Calculations on LaMg3Ga2 (C2/m) with r2SCAN meta-GGA yield a perceptual lightness L* of 82, a CIELAB red-green coordinate a* of 0.00, a b* coordinate in CIELAB colour space of 0.00 and a C*ab of 0.00.